DFT results

low-cristobalite SiO2(101) (single-silanol coverage: 4.9 nm⁻²), band of the torsion of OH bonded to Si (one mode per cell) at the reacting site after the step O-H* + SiMe2(NMe2)2 → O-SiMe2(NMe2)* + HNMe2, 1.6 nm² cell
functional: r2SCAN+rVV10
remark: the product may have lower forms
assigned motion's contribution to the vibrational band: 76 %